Calculated properties

Crystal	Space group	Functional	Result
Er2S3	Pnma	r²SCAN	mean vibrational wavenumber of the Er sublattice 107 cm^-1; mean vibrational wavenumber of the S sublattice 246 cm^-1
Mg3Sb2	P-3m1	r²SCAN+rVV10	mean vibrational wavenumber of the Mg sublattice 191 cm^-1; mean vibrational wavenumber of the Sb sublattice 101 cm^-1
BaLa2PtO5	P4/mbm	r²SCAN	mean vibrational wavenumber of the Ba sublattice 81 cm^-1; mean vibrational wavenumber of the La sublattice 141 cm^-1; mean vibrational wavenumber of the Pt sublattice 151 cm^-1; mean vibrational wavenumber of the O sublattice 357 cm^-1
NaGdO2	I41/amd	r²SCAN	mean vibrational wavenumber of the Na sublattice 207 cm^-1; mean vibrational wavenumber of the Gd sublattice 141 cm^-1; mean vibrational wavenumber of the O sublattice 359 cm^-1
delafossite CoPdO2	-	r²SCAN+U	mean vibrational wavenumber of the Co sublattice 363 cm^-1; mean vibrational wavenumber of the Pd sublattice 176 cm^-1; mean vibrational wavenumber of the O sublattice 584 cm^-1
Ag2InGaTe4	I-4	r²SCAN+rVV10	mean vibrational wavenumber of the Ag sublattice 79 cm^-1; mean vibrational wavenumber of the In sublattice 115 cm^-1; mean vibrational wavenumber of the Ga sublattice 160 cm^-1; mean vibrational wavenumber of the Te sublattice 111 cm^-1
KCr(SO4)2	P-3	r²SCAN+U	mean vibrational wavenumber of the K sublattice 101 cm^-1; mean vibrational wavenumber of the Cr sublattice 315 cm^-1; mean vibrational wavenumber of the S sublattice 689 cm^-1; mean vibrational wavenumber of the O sublattice 521 cm^-1
Na2BaCuV2O8	C2/c	r²SCAN	mean vibrational wavenumber of the Na sublattice 180 cm^-1; mean vibrational wavenumber of the Ba sublattice 99 cm^-1; mean vibrational wavenumber of the Cu sublattice 197 cm^-1; mean vibrational wavenumber of the V sublattice 422 cm^-1; mean vibrational wavenumber of the O sublattice 417 cm^-1
Y2AgZnAs2O2	P-4m2	r²SCAN	mean vibrational wavenumber of the Y sublattice 165 cm^-1; mean vibrational wavenumber of the Ag sublattice 97 cm^-1; mean vibrational wavenumber of the Zn sublattice 124 cm^-1; mean vibrational wavenumber of the As sublattice 139 cm^-1; mean vibrational wavenumber of the O sublattice 420 cm^-1
KSmSe2	R-3m	r²SCAN+rVV10	mean vibrational wavenumber of the K sublattice 124 cm^-1; mean vibrational wavenumber of the Sm sublattice 105 cm^-1; mean vibrational wavenumber of the Se sublattice 130 cm^-1
TlYbS2	R-3m	r²SCAN	average phonon frequency 136 cm^-1; first-moment Debye temperature 262 K; width of the widest forbidden frequency range between phonon bands 39 cm^-1; energy of zero-point lattice vibrations 25.4 meV/atom; constant-volume specific heat capacity at 298 K 0.216 kJ/(kg K)
Gd3AlVS7	P63	r²SCAN	mean vibrational wavenumber of the Gd sublattice 100 cm^-1; mean vibrational wavenumber of the Al sublattice 341 cm^-1; mean vibrational wavenumber of the V sublattice 212 cm^-1; mean vibrational wavenumber of the S sublattice 246 cm^-1